Computed values

We ran DFT (PBEsol) on Lu substituting for Ba (site 2 of 2) in 6H-BaRuO3 (P63/mmc) (1 in 6) and found that its substitution energy is -0.01 eV. When Ir_{Cd} in stannite Cu₂CdSiTe₄ (1 in 4) is calculated with OFR2 (remark: doubtful: it includes the strain energy of another functional's geometry), the substitution energy is 2.03 eV. When Cr substituting for Si in Fe3Si (Fm-3m) (1 in 8) is calculated with r2SCAN meta-GGA (remark: doubtful), the substitution energy is 1.35 eV. We ran DFT (PBEsol) on C_{B} in Ta₂Co₆B (Fm3̄m) (1 in 4) and found that its substitution energy is 0.52 eV. When Ag_{Bi} in Pt₅GaBi (P4/mmm) (1 in 4) is calculated with N12 (remark: doubtful: it includes the strain energy of another functional's geometry), the substitution energy is 1.23 eV. When Cl substituting for S (site 2 of 2) in TiSn4S2Se8 (P3m1) (1 in 6) is calculated with PET-MAD-S 1.6+D3(BJ) (machine-learned potential), the substitution energy is -0.50 eV. We ran vdW-DF3-opt2 on In_{Sn} in IrSn₂ (Fm3̄m) (1 in 16) and found that its substitution energy is 0.13 eV. We ran MACE-MPA-0 (machine-learned potential) on Hf_{La} (site 1 of 2) in LaAlGe (P6₃/mmc) (1 in 12) and found that its substitution energy is 2.07 eV. When Au_{Mg} (site 2 of 2) in beta-MgMoO₄ (C2/m) (1 in 4) is calculated with HSE06 hybrid DFT, the substitution energy is 7.97 eV. We ran HSE06 hybrid DFT on Ge_{In} (site 3 of 4) in In₄Al₄P₇As (Pm) (1 in 8) (remark: doubtful: it includes the strain energy of another functional's geometry) and found that its substitution energy is 1.41 eV. When vanadium at the Ti position (5-fold site) in Ti₅P₃ (P6₃/mcm) (1 in 20) is calculated with optPBE-vdW (remark: doubtful: it includes the strain energy of another functional's geometry), the substitution energy is 0.80 eV. We ran r2SCAN meta-GGA on Bi_{Sn} in Ag₂HgSnS₄ (Pmn2₁) (1 in 4) and found that its substitution energy is 1.50 eV. We ran DFT (PBEsol) on Si_{Sb} (site 2 of 3) in In₅As₂Sb₃ (Cm) (1 in 9) (remark: doubtful) and found that its substitution energy is 0.97 eV. We ran HSE06 hybrid DFT on Be_{Ir} in rutile IrO₂ (1 in 8) and found that its substitution energy is -1.71 eV. We ran DFT (PBEsol) on Re substituting for Mn (site 1 of 2) in Ti4Mn3Rh (Pmmm) (1 in 12) and found that its substitution energy is 0.02 eV. We ran rVV10 on As substituting for S (site 2 of 8) in Hf4ZrS8Te2 (P3m1) (1 in 24) and found that its substitution energy is 2.82 eV.